HSE06 hybrid DFT predicts that Ag4VHf5 (space group Cmmm, No. 65) (remark: doubtful: the cell and its end members may not have kept one structure) has a mixing energy relative to V3Ag2 and Hf3Ag2 in the I4/mmm structure of -71.23 meV atom⁻¹.